First-principles data

formula & case & theory & remark & Arrhenius activation energy of the reaction from the adsorbed state at 250 °C [eV] & log k (base 10, k in s⁻¹) for the surface reaction from the adsorbed state at 250 °C & log10 of the backward rate constant (s⁻¹) at 250 °C & Arrhenius activation energy for product desorption into the gas phase at 250 °C [eV] & log10 of the rate coefficient for desorption of the gaseous product in s⁻¹ at 250 °C & log10 γ (γ = reaction probability per collision) at 250 °C \\
\hline
amorphous SiO2 surface bearing 4.1 OH groups per nm² & reaction O-H* + HfCl4 → O-HfCl3* + HCl at a full inhibitor layer of 1,2,4-triazole (bound by triazole + OH* → C2H2N3* + H2O; 3.4 per nm²), less one molecule per cell,, lateral cell area 1.45 nm², under 10 Pa of gas & transition-state theory on ωB97M-V//r²SCAN+rVV10 & not checked against measurements; one patch of a glass that a learned potential made; the slab has a lower form; with estimated vibrations & 0.82 & 5.2 & 5.5 & 0.34 & 12.3 & 0.0 \\